crystal; space group; case; theory; specific surface energy [J m⁻²]
MgGe3O7; P-1; (-124) surface; r2SCAN meta-GGA; 1.1
CuMg2InSe4; Cm; (001) surface; r2SCAN+rVV10; 0.5
BeZn2Si3As6(1 1 0) surface; Pna21; -; r2SCAN meta-GGA; 0.8
C40 chromium disilicide(11-21) surface; P6222; spin-restricted; r2SCAN meta-GGA; 2.2